Calculated properties

crystal, space group, case, method, calculated direct band gap [eV], measured
Sc2AlN3, #71, -, HSE06, 2.890, -
vacancy-ordered double perovskite Cs2SnCl6, Fm-3m, at 4.5 GPa, LDA, 1.941, "Cs2SnCl6 (vacancy-ordered double perovskite, Fm-3m) at ambient pressure: band gap = 3.9 eV"